Q: What does DFT-PBEsol give for aluminum at the Σ9 (114)[1-10] symmetric tilt grain boundary in bcc molybdenum (solute coverage of one atom per 0.84 nm²) (remark: the same calculation in r2SCAN missed its lab check)?
A: The segregation energy from a substitutional site in bulk Mo (negative if bound) (most stable site) is -0.37 eV.